PdPt₂Zn₃Zr₃ (P6̄2m, #189) | r2SCAN | calculated band gap: 0.00 eV
Co₂CrZn₂ (I4/mmm, #139), Co_Cr⁰, 25 atoms per supercell, pure elements as reference | r2SCAN | formation energy: 0.09 eV
Hf2GeSb (R3m), Ga substituting for Sb, 1 in 13 | PET-MAD-S 1.6 (machine-learned potential) | substitution energy: 1.33 eV
NbTe₈V₃ (R3̄m, #166) | r2SCAN+rVV10 | net magnetic moment: 0.36 μB/atom